Simulation summary

crystal  system  method  remark  result
4-layer GaSe with AbbA CaaC AccA CbbC stacking  sites lettered from the bottom, anions in capitals  DFT-LDA  not checked against measurements; the LDA lacks long-range dispersion  E_b per interface 8.85 meV/Å²
bilayer of GaSe-type GaInS2 (S-Ga-In-S from the bottom) on GaSe sliding from AbbA BaaB to AbbA CbbC stacking  sites lettered from the bottom, anions in capitals, strained to a common lattice  optB86b-vdW  not checked against measurements; sensitive to the choice of valence shells  interlayer binding energy (in AbbA CbbC stacking) 18.87 meV/Å²; E_b,slide out of AbbA CbbC stacking 17.44 meV per unit cell; sliding barrier per area (out of AbbA CbbC stacking) 1.433 meV/Å²; per-cell sliding energy barrier out of AbbA BaaB stacking 13.57 meV per unit cell; peak interlayer shear stress (out of AbbA CbbC stacking) 333 MPa